Simulation summary

Crystal & Symmetry & Theory & Remark & Result & observed \\
\hline
Mo(110) on ZnO(10−10) (wurtzite structure) & - & r2SCAN+rVV10 with HSE06 band edges & - & electron barrier -0.115 eV & - \\
AlN (10$\bar{1}$0) [P6$_{3}$mc] on top of InVO$_{4}$ (011) [Cmcm] & - & r2SCAN+rVV10 & - & work of separation 1.85 J/m²; shortest distance across 1.71 Å; interface dipole -1.83 eV & - \\
Ta$_{2}$C (0001) [P$\bar{3}$m1] on top of Y$_{2}$C (0001) [R$\bar{3}$m] & - & r2SCAN+rVV10 & - & work of separation 3.10 J/m²; shortest distance across 3.16 Å; contact potential 1.04 eV & - \\
In on BP(001) & - & r²SCAN & - & interface energy 0.933 J/m² & - \\
Ni$_{2}$Si (101) [Pnma] on top of NiF$_{2}$ (110) [P4$_{2}$/mnm] & - & r2SCAN+rVV10 & this method failed a lab check: work of separation & work of separation 0.908 J/m² & - \\
TaB$_{2}$ (10$\bar{1}$1) [P6/mmm] on top of CoSi$_{2}$ (110) [Fm$\bar{3}$m] & - & r2SCAN+rVV10 & - & work of separation 3.13 J/m²; shortest distance across 2.05 Å; contact potential -0.491 eV & - \\
AlSb/GaSb heterojunction (substrate: GaSb(001)) & - & HSE06 with spin–orbit coupling & - & electron barrier from the first layer into the second -0.420 eV; hole barrier from the first layer into the second -0.447 eV; calculated first layer's gap 1.46 eV; calculated second layer's gap 0.589 eV & the interface of GaSb with AlSb: conduction band offset 0.51 eV (in size, (100) face, AlSb on GaSb(100), photoemission), valence band offset 0.4 eV (in size) \\
SrZrO$_{3}$ (110) [Pm$\bar{3}$m]/MgF$_{2}$ (110) [P4$_{2}$/mnm], fit 3 & - & r2SCAN+rVV10 with HSE06 band edges & - & valence offset (film less substrate) 3.08 eV; conduction offset (film less substrate) -1.70 eV & - \\
Fm-3m Co2FeSi(110) on P-43m Cu3VS4(110) & - & r2SCAN+rVV10 & - & shortest distance across 2.26 Å; interface dipole 0.954 eV & - \\
Imma Zn2SnO4(010) [spinel (110)] on P21/c As2Se3(010) & - & r2SCAN+rVV10 with HSE06 band edges & - & valence offset (film less substrate) -1.62 eV; conduction offset (film less substrate) -0.767 eV & - \\
AlNbO$_{4}$ (110) [C2/m] on top of CuGaS$_{2}$ (110) [I$\bar{4}$2d] & - & r2SCAN+rVV10 & - & work of separation 0.858 J/m²; shortest distance across 1.90 Å; interface dipole -0.570 eV & - \\
InGaAs$_{2}$ (100) [P$\bar{4}$m2] [zincblende (110)]/SiO$_{2}$ (10$\bar{1}$1) [P3$_{2}$21], fit 2 & - & r2SCAN+rVV10 with HSE06 band edges & - & valence offset (film less substrate) 3.55 eV; conduction offset (film less substrate) -3.76 eV & - \\
Cmcm ZrSi2(010) on R3m GeTe(11-20) & - & r2SCAN+rVV10 with HSE06 band edges & this method failed a lab check: a barrier's change between two metals on one substrate & electron barrier 0.482 eV & - \\
Fm-3m Au(100) on P63/mmc CuScO2(10-10) & - & r2SCAN+rVV10 & - & shortest distance across 2.32 Å; interface dipole 0.720 eV & - \\
CdSnAs$_{2}$ (110) [I$\bar{4}$2d] on top of SiC (110) [F$\bar{4}$3m] & - & r2SCAN+rVV10 & - & work of separation 1.58 J/m²; shortest distance across 2.24 Å; interface dipole -0.375 eV & - \\
Au (100) [Fm$\bar{3}$m]/CaHBr (001) [P4/nmm] stack & - & r2SCAN+rVV10 with HSE06 band edges & this method failed a lab check: a barrier's change between two metals on one substrate & electron barrier 2.22 eV; hole barrier 2.93 eV & - \\
AgBr (110) [Fm$\bar{3}$m]/Ag$_{2}$SO$_{4}$ (011) [Fddd] & - & r2SCAN+rVV10 with HSE06 band edges & - & valence offset (film less substrate) 0.563 eV; conduction offset (film less substrate) -0.655 eV & - \\
Pd$_{4}$Se (001) [P$\bar{4}$2$_{1}$c] on top of Nb (100) [Im$\bar{3}$m] & - & r2SCAN+rVV10 & - & work of separation 5.38 J/m²; shortest distance across 2.62 Å; contact potential 1.11 eV & - \\
BAs (001)–NiSi interface & - & r²SCAN & - & interface energy 1.33 J/m² & - \\
SrCuAs (10$\bar{1}$2) [P6$_{3}$/mmc]/MgAs$_{4}$ (101) [P4$_{1}$2$_{1}$2] & - & r2SCAN+rVV10 with HSE06 band edges & - & valence offset (film less substrate) 0.724 eV; conduction offset (film less substrate) -0.154 eV & - \\
I41/amd YSi2(001) on Fm-3m Al(100) & - & r2SCAN+rVV10 & - & work of separation 2.19 J/m²; shortest distance across 2.60 Å; contact potential 0.222 eV & - \\
Ru$_{5}$Si$_{3}$ (010) [Pbam] on top of W (110) [Im$\bar{3}$m] & - & r2SCAN+rVV10 & - & work of separation 5.11 J/m²; shortest distance across 2.34 Å; contact potential -0.410 eV & - \\
Pt5 Sc4 Sr1 & P4/mmm & r2SCAN+rVV10 & - & shear modulus 46 GPa; Young's modulus 123 GPa & - \\
BaTiO$_{3}$ (110) [P4mm]/RuSi (110) [P2$_{1}$3] & - & r2SCAN+rVV10 with HSE06 band edges & - & valence offset (film less substrate) -3.05 eV; conduction offset (film less substrate) -0.464 eV & - \\